Simulation summary

With LAK on r²SCAN geometries, we obtain for an O atom (bonded to 2 In and 2 Zn; 3.24 Å from the defect) at interstitial H (charge -1; as H on metal; nearest metals Ga at 1.5 Å, Zn at 2.5 Å, In at 2.6 Å, Zn at 2.9 Å and In at 3.3 Å) in amorphous InGaZnO$_4$ cooled from the melt at 270 K/ps (remark: such values missed their lab check; a learned potential made the glass; usually not the lowest form at this charge; the sign means little, as η is near 1) a quadrupole coupling C_Q of ¹⁷O of -1.93 MHz.